First-principles data

formula & space group & case & theory & remark & result \\
\hline
(11$\bar{1}$) AgGa$_3$(NO$_2$)$_4$(NO$_3$)$_{16}$ surface & P1, triclinic & - & r2SCAN+rVV10 & perhaps lowered by a distortion & surface energy γ 0.2 J m⁻² \\
Zr$_7$NbC$_8$ & Fm$\bar{3}$m, cubic & - & r2SCAN & - & bulk modulus K 241 GPa \\
Heusler LiNi2Ge & Fm-3m & - & RPA on RPBE's orbitals, for r2SCAN's lowest face & - & surface energy in the random phase approximation 1.34 J m⁻² \\
(110) HfSn surface & P2$_1$3, cubic & - & r2SCAN & - & surface energy γ 1.2 J m⁻² \\
Ce$_4$Ni$_3$Ga$_{16}$ & P4/mmm, tetragonal & - & r2SCAN & - & density 7.37 g/cm³; decomposition energy (negative if stable) 41 meV atom⁻¹; crystal binding energy relative to isolated atoms 3.81 eV atom⁻¹; density of states at the Fermi energy 0.51 per eV per atom \\
BiICl2 & C2/m & - & r2SCAN+rVV10 & - & volume 35 Å^3/atom \\
Sr3CaO4 & Pm-3m & interstitial Mg & a hydrogen-like model (on r2SCAN's band mass) & a hydrogen-like estimate & energy separation between the deepest defect level and the nearest band edge 0.02 eV \\
CuIrO4 & Cmmm & - & r2SCAN & - & maximum on-site magnetic moment 0.67 Bohr magnetons; volume magnetization μ$_{0M}$ 0.00 T; Fermi-level spin polarization magnitude 0.00 %; energy of the lowest non-ferromagnetic order relative to the ferromagnetic state -33 meV per magnetic atom \\
Hg$_2$Cd$_2$ZnSe$_5$ & I$\bar{4}$m2, tetragonal & - & HSE06 & - & calculated smallest valence-to-conduction band separation at the same k-point 0.75 eV \\
Pt$_3$Bi$_4$S$_2$ & P31m, trigonal & - & r2SCAN+rVV10 & - & volume 24 Å^3/atom \\
WTc2Ru5 & Amm2 & - & r2SCAN & - & bulk modulus K 332 GPa \\
V$_3$SiC$_2$ & P6$_3$/mmc, hexagonal & - & r2SCAN & - & formation energy from the elements -0.6 eV atom⁻¹ \\